Calculated properties

Q: What does r2SCAN meta-GGA give for Hg4S3Te (P-4m2, no. 115)?
A: The formation energy from the elements is -0.20 eV/atom.

Task: estimate the DFT-LDA result for TiP2O6F2 (P-3, no. 147) (remark: doubtful).
Answer: conduction-band effective mass 3.19 m0

Task: estimate the r2SCAN meta-GGA result for AlTaTiC (P63mc, no. 186).
Answer: e-ph resistivity at 300 K (I ∥ ab) 14.82 uOhm cm, phonon contribution to the c-axis resistivity at 300 K 17.30 uOhm cm, total EPC strength λ 0.211 and 300 K electron mean free path 12.35 nm

Task: estimate the r2SCAN meta-GGA result for InSc2La (P4/mmm, no. 123) (remark: without LO-TO splitting).
Answer: top zone-centre optical mode 187 1/cm

Q: What does optB88-vdW give for IrNiSi2 (Pmm2)?
A: The atomic volume is 13.0 Å³ per atom.

Q: What does r2SCAN meta-GGA give for GaInRbCsO4 (I-4, no. 82) (under 6 GPa)?
A: The volume change is -8.981 %.

Q: What does r2SCAN meta-GGA give for Cu7Si (Fm-3m) (-1% uniaxial strain along [110])?
A: The D(E) averaged from about 0.2 eV below to about 0.2 eV above EF is 0.254 states/eV per atom, the strain energy is 0.673 meV/atom and the uniaxial tensile stress (negative in compression) is -1.904 GPa.

Task: estimate the GGA-PBEsol result for Ir3Cr (Pm-3m, no. 221) (+2% uniaxial strain parallel to [111]).
Answer: magnetization M 0.30 μ_B/atom

Q: What does MACE-MPA-0 (machine-learned potential) give for BaCa2P2 (P-3m1) (+3% uniaxial strain along [11-20])?
A: The atomic volume is 30.9 Å³ per atom.

Task: estimate the HSE06 hybrid DFT result for WGeSi (Cmmm, no. 65).
Answer: computed E_gap 0.00 eV

Q: What does GGA-PBEsol give for barium antimonate (P4/mmm, no. 123)?
A: The computed E_gap is 0.00 eV.

Q: What does PET-OMAD-S (machine-learned potential) give for Pb2CGe (R3m)?
A: The bulk modulus is 54 GPa.

Q: What does GGA-PBEsol give for Ir4Pd2InGa5 (I4/mmm)?
A: The formation energy from the elements is -0.40 eV/atom.

Task: estimate the HSEsol result for SnB2TiS6 (R-3) (-0.5% biaxial strain in the (0001) plane).
Answer: atomic volume 19.5 Å³ per atom

Task: estimate the WC result for Li6AsO5I (F-43m).
Answer: computed E_gap 3.19 eV

Q: What does DFT-LDA give for fcc Ca (Fm-3m) (-1.5% uniaxial strain along [111])?
A: The basal-plane resistivity scaling figure of merit (ρ0λ) is 14.48 10⁻¹⁶ Ω m², the ρ0λ along c is 18.32 10⁻¹⁶ Ω m², the strain energy is 0.929 meV/atom and the uniaxial tensile stress (negative in compression) is -0.546 GPa.

Q: What does DFT-LDA give for Al2Ru5Nb2Ti (P4/mmm, no. 123)?
A: The formation energy from the elements is -0.56 eV/atom.

Q: What does B1WC give for BaLaAuTe3 (P21/m)?
A: The computed E_gap is 1.14 eV.

Task: estimate the GGA-PBEsol result for Nb2Cd3O8 (C2/m, no. 12).
Answer: direction-averaged hole mass mh (harmonic mean) 1.983 m0, VRH shear modulus G 33.19 GPa, Hill-averaged Young's modulus 90.18 GPa, ν_VRH 0.358 and polycrystalline longitudinal elastic wave velocity vl 5.063 km/s

Task: estimate the r2SCAN meta-GGA result for potassium metagallate (I-42d, no. 122).
Answer: direction-averaged hole mass mh (harmonic mean) 2.118 m0

Task: estimate the mBJ result for MgBe2Se3 (Cc).
Answer: computed direct gap Eg,dir 3.968 eV

Task: estimate the r2SCAN meta-GGA result for ZnLaAsN (R3m, no. 160).
Answer: D(E) averaged from about 0.2 eV below to about 0.2 eV above EF 0.811 states/eV per atom, Fermi-surface average of vF 2.660 10⁵ m/s, Drude ħω_p (rms average over x, y and z) 3.259 eV, bare in-plane plasma frequency ωp,ab 3.547 eV, bare c-axis plasma frequency ωp,c 2.590 eV and direction-averaged ρλ 17.39 10⁻¹⁶ Ω m²

Task: estimate the SevenNet-l3i5 (machine-learned potential) result for CuPt2W (P4/mmm, no. 123) (remark: doubtful: it relaxed to a cell whose proportions differ from the given one's by over 8%).
Answer: formation energy from the elements -0.26 eV/atom

Task: estimate the HSE06 hybrid DFT result for InZr4AlC2 (P-6m2, no. 187).
Answer: computed E_gap 0.00 eV

Task: estimate the MACE-MPA-0 (machine-learned potential) result for H-phase AlTi2N (-1% uniaxial strain parallel to [1-100]).
Answer: strain energy 1.108 meV/atom and uniaxial tensile stress (negative in compression) -2.690 GPa

Task: estimate the r2SCAN meta-GGA result for SnPb4Te5 (R-3m, no. 166) (under biaxial strain of -3% in the (0001) plane).
Answer: lattice parameter a 4.459 Å, c 58.05 Å, crystallographic density Dx 7.902 g/cm^3, average nearest-neighbor distance 3.211 Å, d_min(Te–first shell) 3.164 Å and first-shell Te bond distance (max.) 3.242 Å

Q: What does GGA-PBEsol give for PbAl3Hf8 (P422, no. 89)?
A: The bulk modulus is 113 GPa.

Q: What does HISS give for SiB (R3m, no. 160) (in the AlB lattice)?
A: The D(E) averaged from about 0.2 eV below to about 0.2 eV above EF is 0.221 states/eV per atom and the Fermi-surface average of vF is 14.05 10⁵ m/s.

Task: estimate the OFR2 result for Ni2Mo5V (P-4m2, no. 115).
Answer: computed E_gap 0.00 eV

Q: What does BEEF-vdW give for manganese aluminum (P4/mmm, no. 123) (under 15 GPa) (remark: doubtful: the cells may differ in a second way, such as a distortion that only some of them made, so their differences needn't come from the stated change; without LO-TO splitting)?
A: The top zone-centre optical mode is 386 1/cm.

Task: estimate the HSE06+D3(BJ) result for SnHfS2Te2 (P3m1, no. 156).
Answer: formation energy from the elements -0.77 eV/atom

Task: estimate the SCAN+rVV10 result for alpha-quartz silica (under biaxial strain of +1% in the (0001) plane).
Answer: strain energy 0.382 meV/atom and direction-averaged in-plane stress σip (positive for tension) 0.841 GPa